Simulation summary

formula  symmetry  system  method  remark  result  measured
zinc-blende ZnS  -  under uniaxial strain of -1% in the [001] direction  PBEsol  -  static dielectric constant κ 8.9  unstrained ZnS (cubic, F-43m): static permittivity 8.4
Y2CuAgC  P4/mmm, tetragonal  -  r2SCAN  -  cell volume per atom 18.9 A^3/atom  -
Mo2PtNi  Pmm2, orthorhombic  -  rSCAN  -  calculated electronic band gap 0.00 eV  -
BaSbO3  R-3  -  HSE06  -  theoretical density 6.721 g/cm^3; mean nearest-neighbour distance 2.189 Å; cell length a 5.997 Å; c lattice constant 14.62 Å; average Sb-site bond length (6 nearest neighbors) 2.125 Å  -
ordered GaP0.5Sb0.5  P3m1, trigonal  under uniaxial strain of -1% in the [1-100] direction  PBEsol  -  cell volume per atom 24.0 A^3/atom  -
Ni4Mg3In5  P-43m  -  OFR2  -  density of electronic states g(E) within roughly 0.4 eV on either side of the Fermi level 0.524 states/eV per atom  -
LaBiFe2O6  R32, rhombohedral  -  HSE06  -  highest Γ-point phonon frequency of the simulation cell 703.9 cm-1; maximum site-projected spin moment 4.184 Bohr magnetons  -
Cu4S3O  I-42m, tetragonal  P = 5 GPa  PBEsol+DMFT  -  maximum dynamically screened moment of a d shell in the paramagnetic state 0.026 Bohr magnetons; largest instantaneous d-shell magnetic moment 0.538 Bohr magnetons; m*/m_band 1.036  -
Al3P2As  I-4m2, tetragonal  -  GFN1-xTB (tight binding)  without LO-TO splitting  highest optical phonon frequency at Γ 406 cm-1  -
epsilon-titanium(II) oxide  -  -1.6% isotropic strain within the (10-10) plane  AM05+U  -  calculated electronic band gap 0.00 eV  -
Co4As4SeS3  R3  -  LDA  doubtful: it includes the strain energy of another functional's geometry  heat of formation -0.60 eV atom⁻¹  -
BaLuO6Br  P312  at 3 GPa  PBEsol  without LO-TO splitting  highest optical phonon frequency at Γ 633 cm-1  -
In4Sn3Pb  C222  -  AM05  -  density of electronic states g(E) within roughly 0.4 eV on either side of the Fermi level 0.489 states/eV per atom; ΔH_mix relative to InSn (I41/amd) and InPb (I41/amd) 2.413 meV/atom  -
B3N2P  I-4m2  at 5 GPa  r2SCAN  without LO-TO splitting  highest optical phonon frequency at Γ 1067 cm-1  -
Sr2Pt2InSi  P4mm, tetragonal  -  vdW-DF2  -  density of electronic states g(E) within roughly 0.2 eV on either side of the Fermi level 0.791 states/eV per atom  -
ZrNb3C2P2  P3m1, trigonal  -  PBEsol  -  elastic constant C33 402.9 GPa; elastic constant C44 201.1 GPa; Poisson's ratio (Voigt–Reuss–Hill average) 0.234; polycrystalline longitudinal sound velocity 7.850 km/s; S-wave velocity of the polycrystalline material 4.626 km/s; θ_D from elastic constants 636.9 K  -
MoRuAu  I4mm, tetragonal  -  HSE12s  -  density of electronic states g(E) within roughly 0.2 eV on either side of the Fermi level 0.765 states/eV per atom; ⟨v_F⟩ 3.032 10⁵ m/s  -
HfPtNiCu  Pmmm, orthorhombic  -  r2SCAN  -  bulk resistivity at room temperature 28.7 μΩ-cm  -
GeSi5  Imm2, orthorhombic  -  LDA  doubtful: it includes the strain energy of another functional's geometry  heat of formation 0.01 eV atom⁻¹  -
half-Heusler ZrPdGe  F-43m  -  r2SCAN  -  harmonic mean of the directional hole effective masses 0.469 mₑ  -
MgZn4SeTe4  Imm2, orthorhombic  under uniaxial strain of +1.2% in the [001] direction  LDA  -  calculated electronic band gap 1.24 eV  -
Mg2CdZnTe4  P-4m2, tetragonal  P = 3 GPa  r2SCAN  -  cell length a 4.423 Å; c lattice constant 12.59 Å; theoretical density 4.969 g/cm^3; mean nearest-neighbour distance 2.696 Å; minimum distance from Cd to its nearest neighbors 2.773 Å; longest Cd–X distance (X = first-shell neighbor) 2.773 Å  -
MgLuNO  Pmma, orthorhombic  -  MACE-MPA-0 (machine-learned potential)  -  wavenumber of the lowest-lying optical phonon at the Brillouin zone centre (negative if imaginary) 72.68 cm-1  -
LaAuGa2  R-3m, rhombohedral  +3% isotropic strain within the (0001) plane  PET-MAD-S 1.6 (machine-learned potential)  without LO-TO splitting  highest optical phonon frequency at Γ 149 cm-1  -